Calculated properties

At the r2SCAN+rVV10 level, a surface Cu atom (bonded to 7 Cu, and to Al of the adsorbate; level with the adsorbate-free surface's top heavy atom; one of 2 alike) beside the adsorbed product of the step AlMe3 → AlMe2* + Me* on bare Cu(110) (coverage 0.93 per nm²) (remark: the product may have lower forms) shows a shortest bond length Cu-Cu of 2.46 Å, a longest bond length Cu-Cu of 2.58 Å and a bond length Cu-Al (to the adsorbate) of 2.61 Å.